- B1 CsF, external pressure of 1 GPa: HSE06@PBE computed smallest direct gap 7.675 eV
- SnGe3Si2N8 (Imm2), (001) in-plane biaxial strain of -1%: DFT (PBEsol) unit-cell parameter a 5.738 Å, b-axis lattice constant 5.780 Å, c lattice constant 8.315 Å, ρ 6.080 g/cc, mean nearest-neighbour distance 1.912 Å, shortest Si–neighbor distance in the first coordination shell 1.878 Å
- Ag2SnTe3 (Cc): DFT (PBEsol) volume per atom 32.3 Å³/atom
- TaRuRhCo (Pmmm), +3% uniaxial strain along [010]: DFT (PBE) volume per atom 14.1 Å³/atom
- TaNbV (Imma): WC electronic density of states near the Fermi level (within about 0.2 eV) 0.986 states/eV per atom
- Cs2S3 (Cmc21), shear strain of +5.4% between the [010] and [001] directions: HSE06@PBE computed VBM–CBM gap 2.40 eV
- BSbO4 (P3121): MACE-MPA-0 (machine-learned potential) volume per atom 12.2 Å³/atom
- EuTe (Fm-3m): DFT (PBEsol) (remark: doubtful) electronic density of states near the Fermi level (within about 0.2 eV) 0.731 states/eV per atom, spin polarisation of the electronic states near the Fermi level 83.32 %
- GeC4 (R3m): DFT (PBE) unit-cell parameter a 2.850 Å, c lattice constant 35.09 Å, ρ 4.872 g/cc, mean nearest-neighbour distance 1.636 Å
- Ag2LiScBr6 (Fm-3m), external pressure of 6 GPa: DFT (PBE) electron effective mass 0.23 m_0
- B2NP (Pmm2): HSE06@PBE computed smallest direct gap 2.323 eV
- GeZrO3 (Pm-3m), in the SnZrO3 lattice: LAK G_VRH 66.33 GPa, VRH-averaged elastic modulus E 172.5 GPa, single-crystal elastic constant C11 273.4 GPa, single-crystal elastic constant C12 78.82 GPa, single-crystal elastic constant C44 51.10 GPa
- Pd (Fm-3m): revPBE K0 157 GPa; vs experiment: bulk modulus = 180.8 GPa (fcc)
- BaMnSb2 (I4/mmm), (100) in-plane biaxial strain of +1.2%: DFT (PBEsol) magnetization M 0.00 Bohr magnetons per atom
- NiCu2Zn (P4/mmm), -3% uniaxial strain along [001]: PET-OMAD-S (machine-learned potential) (remark: without LO-TO splitting) highest optical phonon frequency at Γ 265 1/cm
- ZrTi2N3 (P-3m1), P-3m1 ordering, 33% unlike pairs: DFT (PBE) electronic density of states near the Fermi level (within about 0.4 eV) 0.373 states/eV per atom